Task: estimate the transition-state theory on HSE06-D3(BJ)//r2SCAN+rVV10 result for the reaction SiH2Cl2(g) → SiH2Cl* + Cl* (dissociative adsorption; the two halves go to the two atoms of one dimer) at whichever two nearby dimer atoms give the lowest path (bare Si and bare Si) on bare Si(001)-2×1 surface (in-plane supercell area 2.36 nm²) (remark: r2SCAN+rVV10 missed its lab check on barriers).
Answer: log10(k/s⁻¹) from the adsorbed state at 800 °C 11.7 and log10(k/s⁻¹) from the adsorbed state at 1000 °C 11.7